First-principles data

tetragonal ordered Al0.5In0.5 (P4/mmm, no. 123), uniaxial strain ε = +4.5% along [001] by PET-OMat-S (machine-learned potential) (remark: doubtful: it relaxed to a cell whose proportions differ from the given one's by over 8%) -> energy relative to the unstrained cell 3.213 meV/atom, uniaxial stress, positive in tension 0.933 GPa
tetragonal ordered Cd0.5Zn0.5Te (P-4m2, no. 115) by PW91 -> volume 32.8 Å³/atom
tetragonal AuCa2GaO4 (P4/mmm, no. 123) by SevenNet-0 (machine-learned potential) -> formation energy -1.71 eV/atom
Ba3B2As4 (P212121), +2% biaxial strain in the (010) plane by DFT-PBEsol -> longest distance from As to its first shell of neighbours 1.874 Å, strain normal to the (010) plane -1.560 %
hexagonal InTe4V (P-6m2, no. 187), non-spin-polarized by DFT (LDA) (remark: doubtful) -> density of states within about 0.4 eV of the Fermi level 0.757 states/eV per atom
orthorhombic Pb2Se2TeZn (Immm, no. 71) by DFT-PBEsol (remark: doubtful) -> density of states within about 0.2 eV of the Fermi level 0.101 states/eV per atom
orthorhombic GeHfO4 (Cmmm, no. 65), at the lattice parameters of HfSiO4 by DFT-PBE -> electron effective mass 0.39 m_e
Na3Bi2 (C2/c) by DFT-PBEsol -> shortest distance from Na to its first shell of neighbours 3.238 Å, longest distance from Na to its first shell of neighbours 4.017 Å
trigonal Cu2PbS5Sn (P3m1, no. 156) by rev-vdW-DF2 -> density 5.812 g/cm³, mean distance to the nearest neighbour 2.532 Å, lattice constant a 3.709 Å, lattice constant c 14.71 Å, mean distance from the S site to its first shell of neighbours 2.537 Å
CrNbTe4, two-dimensional crystal, ε_biax = +4% in plane by DFT-PBEsol -> magnetic moment 0.43 μB/atom
trigonal Ge2SiZr (P3m1, no. 156) by DFT-PBEsol -> density of states within about 0.2 eV of the Fermi level 0.492 states/eV per atom, mean Fermi velocity 2.054 10⁵ m/s
GaSbSe2Te, two-dimensional crystal by DFT-PBEsol -> mean distance to the nearest neighbour 2.718 Å, height between the outermost atoms 6.718 Å, lattice constant a 3.935 Å, mean distance from the Ga site to its 6 nearest neighbours 2.752 Å
rhombohedral N7Sc6Y (R-3m, no. 166) by PET-OMAD-S+D3(BJ) (machine-learned potential) -> volume 11.3 Å³/atom
MgSnO2 (Imma), +1.5% uniaxial strain along [010] by HSE06@PBE -> calculated smallest direct gap 2.579 eV
trigonal PtS2 (P-3m1, no. 164), +2% biaxial strain parallel to (0001), zero out-of-plane strain by DFT (LDA) -> lowest optical phonon at the zone centre (negative if imaginary) 284.2 cm⁻¹
monoclinic ordered Ga0.8Al0.2P (Cm, no. 8), +1% (001) biaxial strain by DFT-PBE -> hole mass (harmonic mean over directions) 0.227 m_e, energy relative to the unstrained cell 1.815 meV/atom, mean in-plane stress, positive in tension 1.485 GPa